Simulation summary

## CsI (Fm$\bar{3}$m), (110)-oriented surface, film thickness 10.8 Å
HSE06@PBE results
calculated minimum vertical band gap: 4.468 eV
experimental value: CsI (B2 (CsCl type), Pm-3m): band gap = 6.4 eV (at zero pressure)

## β-Si3N4 (P63/m), (0001) surface, 7.2 Å film
RPBE results
calculated minimum vertical band gap: 1.968 eV
experimental value: bulk Si3N4 (γ, spinel, Fd-3m): band gap = 5.05 eV

## MgCdTe2 (R3m), (11-20) surface, 9.3 Å film
HSE06@PBE results
calculated minimum vertical band gap: 2.522 eV

## ScCu$_3$In$_2$O$_6$ (C2/m), (010)-oriented surface, film thickness 4.9 Å
r2SCAN+rVV10 results
calculated minimum vertical band gap: 0.954 eV